rev-vdW-DF2 predicts that Mo(CO)6 adsorbed on Mo(110) with a precoverage of 4.6 NH nm⁻² (1.75 nm² cell) has a shortest adsorbate-surface Mo-Mo bond length of 2.89 angstrom, a shortest C–Mo bond length between adsorbate and surface of 2.15 angstrom, a shortest O–Mo bond length between adsorbate and surface of 2.10 angstrom, a longest Mo-C bond length in the adsorbate of 2.20 angstrom and a longest C-O bond length in the adsorbate of 1.37 angstrom.